Compound; Symmetry; System; Theory; Remark; Result
hexagonal V2AlC (vanadium aluminum carbide); P6_3/mmc; Cl bound to the Al vacancy, Cl neighboring 3 V, incl. Al vacancy formation, μ_Cl from Cl2(g), μ_Al from pure Al; r2SCAN+rVV10 on rescaled r2SCAN geometries; not checked against measurements; "solution energy E_sol excluding zero-point energy 2.36 eV; zero-point-corrected dissolution energy (zero-point term from r²SCAN) 2.40 eV"
CH3 on dmap-precovered Al/Ni-terminated NiAl(110) (2.4 dmap/nm²); -; 1.64 nm² cell, dmap: 1-dimethylamino-2-propoxide; optB88-vdW//rev-vdW-DF2; "the same calculation in rev-vdW-DF2 missed its lab check on clean surfaces; the layer rearranges into a lower form than its reference; the clean surface's cell may differ in width"; change in adsorbate binding energy from the clean surface (positive = weakened, negative = strengthened) 0.13 eV
gas-phase ion-pair formation e⁻ + V(NtBu)H3 → VH3⁻ + NtBu⁺ (rearranged) + e⁻; -; -; ωB97M-V//ωB97X-D3(BJ); "not checked against measurements; unsure, as CCSD(T) disagrees; the double hybrid and the other functionals disagree"; thermochemical threshold at 0 K 8.33 eV
Si(100)-(2×1) with two F atoms per dimer, one at each end; -; "surface F atom (bonded to Si, and to Zr of the adsorbate; level with the adsorbate-free surface's top heavy atom; one of 2 alike) beside intact adsorbed ZrCl4, surface coverage 0.85 nm⁻²"; PBEsol ΔSCF on r2SCAN+rVV10 geometries; "its lab check passed, but had no case like this; at best metastable, as a reacted form is lower"; E_B(F 1s) (adsorbate-free surface E_vac = 0, calibrated to one experimental line) 691.91 eV
HfO2 on InGaZn4O7 (both amorphous); -; "Hf atom (bonded to 5 O at 1.98 to 2.05 Å; 2.9 Å from the defect's centre; 1.2 Å into the amorphous HfO2 from the interface) at an O vacancy with added 2 H (charge +4; 1.0 Å into the amorphous InGaZn4O7 from the interface) in a stack"; PBEsol ΔSCF on HSE06 geometries; "atoms' shifts narrowly missed their lab check; one small model of the interface; includes a wider rearrangement of the stack; the passivant doesn't stay bonded at the defect; the frozen core made Hf's shifts 21% too large in test molecules"; "E_B − ⟨E_B⟩ for Hf 4f (average taken inside the amorphous HfO2 without the defect) 0.14 eV; initial-state component of the Hf 4f binding-energy shift, referenced to the average peak position inside the pristine a-HfO2 0.06 eV; core-hole screening part of the hafnium 4f XPS peak shift from the mean position inside the defect-free amorphous HfO2 layer 0.08 eV"
gaseous Sn(OEt)4; -; name: tetraethoxotin; G0W0@ωB97X-D3(BJ)//ωB97X-D3(BJ); not checked against measurements; "electron binding energy of occupied level 2, numbered downward from the highest with degenerate levels taken together 10.4 eV; electron binding energy of occupied level 3, numbered downward from the highest with degenerate levels taken together 10.9 eV; electron binding energy of occupied level 4, numbered downward from the highest with degenerate levels taken together 11.2 eV; electron binding energy of occupied level 5, numbered downward from the highest with degenerate levels taken together 11.8 eV; electron binding energy of occupied level 6, numbered downward from the highest with degenerate levels taken together 13.2 eV; electron binding energy of occupied level 7, numbered downward from the highest with degenerate levels taken together 13.5 eV"
β-gallia; C2/m; pair made of zinc replacing gallium and titanium replacing gallium, net charge +1, electron spin 1/2, host Ga sites with 4 bonds to O averaging 1.84 Å and 6 averaging 2.00 Å, symmetry close to C1; DD-PBE0 on HSE06 geometries; -; "total spin-up minus spin-down population of the Ga atoms -0.02 electrons; total spin-up minus spin-down population of the O atoms 1.02 electrons; total spin-up minus spin-down population of the Ti atoms 0.00 electrons; total spin-up minus spin-down population of the Zn atoms 0.00 electrons"
silanol-terminated SiO2 (α-cristobalite, (101) face) with 4.9 single ≡Si–OH sites per nm²; -; "Hf atom (in C7H17HfN2O2; bonded to 2 N and 2 O, and to 2 O of the surface) of the adsorbed product of the step O-Hf(NEtMe)3* + HCOOH → O-Hf(NEtMe)2(O2CH)* + HNEtMe (earlier: Hf(NEtMe)4 binds at O-H and loses NEtMe as HNEtMe), surface coverage 0.61 nm⁻²"; r2SCAN ΔSCF on r2SCAN+rVV10 geometries; "not checked against measurements; the product may have lower forms; less sure for a transition metal in a compound"; "Hf 4f7/2 XPS chemical shift vs. Hf bonded to 4 N in TEMAHf vapor 1.72 eV; initial-state core-level binding-energy shift of Hf 4f7/2 relative to Hf bonded to 4 N in TEMAH gas 2.05 eV; final-state relaxation contribution to the Hf 4f7/2 XPS shift relative to Hf bonded to 4 N in the gas-phase Hf(NEtMe)4 molecule -0.33 eV"
the gas-phase protolysis TiI4 + CH3SH → Ti(CH3S)I3 + HI; -; -; transition-state theory with Eckart tunneling on ωB97M-V//ωB97X-D3(BJ); this method missed its lab check on rates; "log10(k_∞/cm³ molecule⁻¹ s⁻¹) at 100 °C -24.8; log10(k_∞/cm³ molecule⁻¹ s⁻¹) at 200 °C -22.4; log10(k_∞/cm³ molecule⁻¹ s⁻¹) at 300 °C -20.8; log10(k_∞/cm³ molecule⁻¹ s⁻¹) at 400 °C -19.7"
cubic C (carbon); Fd-3m; pair made of substitutional tin and substitutional magnesium, -1 charge state, S = 1/2, symmetry close to C1; r2SCAN on HSE06 geometries; -; "total spin-up minus spin-down population of the C atoms 0.98 electrons; total spin-up minus spin-down population of the Mg atoms 0.01 electrons; total spin-up minus spin-down population of the Sn atoms 0.01 electrons"
N on O's site near the interface of amorphous Al2O3 on amorphous InGaZnO4; -; 2.6 Å into the amorphous Al2O3 from interface 2, at a site bonded to 2 Al; TASK; "one site in one model; the glass itself may hold the carrier; its depth differs with its charge; the same calculation in HSE06 missed its lab check"; E_t − E_v (+1/0), a-InGaZnO4 0.92 eV
Ga vacancy with added 3 H near the interface of amorphous Al2O3 on β-Ga2O3(-201); -; β-Ga2O3, d = 2.3 Å from interface 1; hybrid DFT (HSE06); "one site in one model; includes a wider rearrangement of the stack; not checked against measurements"; binding energy (positive if bound) relative to 3 separate atoms of interstitial H 4.3 Å into the β-Ga2O3 (Fermi level at the VBM of β-Ga2O3) -2.92 eV
α-Al2O3; R-3c; W on Al's site, net spin 2 μB at charge -1 and 1 μB at charge -2; hybrid DFT (HSE06); "one charge is never the lowest (negative U); a lower state was found; such values missed their lab check"; "energy released on relaxing charge state -1 from the equilibrium geometry of charge state -2 to its own 2.58 eV; dimensionless Huang–Rhys coupling constant S for the defect relaxing in charge state -1 from its charge -2 geometry 69; 1D effective phonon energy ħΩ, charge -1, -1/-2 CCD 34 meV; energy released on relaxing charge state -2 from the equilibrium geometry of charge state -1 to its own 1.09 eV; dimensionless Huang–Rhys coupling constant S for the defect relaxing in charge state -2 from its charge -1 geometry 27; 1D effective phonon energy ħΩ, charge -2, -1/-2 CCD 30 meV"
non-crystalline Nb2O5; -; reaction Nb-O + H2 → Nb-H + H-O of one molecule with one Nb-O bond, for one 3.99 Å Nb–O bond chosen for its low-energy transition state, attacked Nb coordinated by 6 O, leaving O by 2 Nb, Nb–O–Nb angles 55° and 167° to that bond; r2SCAN+rVV10; "this method missed its lab check on reaction energies; a learned potential made the glass; other bonds change too; the search is unsure in glasses with a metal; reducing the cations instead may be far more favourable; the attacked bond doesn't fully break; counted from a lower form of the glass"; energy of reaction from the separated gas molecule and glass, negative when energetically favored 0.29 eV
Si in place of Ga at the 180° domain wall on (11-20) in wurtzite GaN; -; the armchair inversion boundary, charge +1, one defect per 114 Å² of wall, wall moving held flat; r2SCAN+rVV10; not checked against measurements; activation energy for motion of an equal area of pristine domain wall 2.263 eV
diffusion of the pair of substitutional P and a vacancy on Co sites along the Σ5 (310)[001] symmetric tilt grain boundary in fluorite CoSi2; -; -; DFT (r2SCAN); "not checked against measurements; the defect's lowest form includes an antisite, and might come apart; a path might leave an antisite behind; a lower path may exist"; "migration barrier E_m, [001] direction 4.42 eV; migration barrier E_m, [1-30] direction 5.15 eV; lowest-direction migration energy relative to bulk 2.14 eV; migration barrier in the easiest direction minus the bulk's, plus the segregation energy -0.82 eV"